{"compound": "isolated Ta adatom on Al(111) under 1.5% biaxial compressive strain", "method": "transition-state theory on r²SCAN+rVV10", "remark": "not checked against measurements; the prefactor is assumed, and may be tenfold off; only a scale, as the barrier is under 3 kT", "k_hop per path along the easiest direction (T = 400 °C) [s⁻¹]": 1.1e+12}